| compound | symmetry | method | remark | energy of mixing ΔE_mix (reference states: Mg6Bi2N and Mg6Sb2N, both in space group Fm-3m) [meV/atom] |
|---|---|---|---|---|
| Mg6BiSbN | F-43m | LDA | doubtful: it includes the strain energy of another functional's geometry | 2.716 |